monoclinic CaLaFe2O6 (space group #11) by r²SCAN+U → average QTAIM charge of Ca 1.62 e, average QTAIM charge of La 2.16 e, average QTAIM charge of Fe 1.93 e, average QTAIM charge of O -1.27 e